Calculated properties

RbCr2O4 (space group C2/m) was studied in DFT (PBE), where its largest atomic moment equals 2.06 μB, its magnetisation equals 0.58 T, its size of the spin polarisation at Fermi level equals 100 % and its lead of parallel spins over the best other order equals 0.0 meV per magnetic atom.